Calculated properties

MgRh2S4 (No. 227) by PET-OMat-S (machine-learned potential) => arithmetic mean of the Voigt and Reuss shear moduli 36.08 GPa, isotropic Young's modulus in the Voigt–Reuss–Hill (VRH) scheme 96.42 GPa, elastic stiffness c11 138.1 GPa, elastic stiffness c12 78.14 GPa, elastic stiffness c44 40.82 GPa, VRH Poisson's ratio 0.336
NiSiP2 (P-4m2), C222 order by PET-OMat-S (machine-learned potential) => ΔE vs. P-4m2 order -0.541 meV atom⁻¹
Hf2GaC (R3m), at 2 GPa by r2SCAN+SOC => mean carrier speed at the Fermi energy 6.356 10⁵ m/s
Hg2Cd2S3Te (No. 8), using the Hg2Zn2S3Te cell parameters by GGA-PBEsol (remark: doubtful: the cells may differ in a second way, such as a distortion that only some of them made, so their differences needn't come from the stated change) => reflectance at 589 nm 28.70 %, n at 589 nm 3.194, Im(ñ) at 589 nm 0.575, n at 193 nm 1.986, Im(ñ) at 193 nm 1.976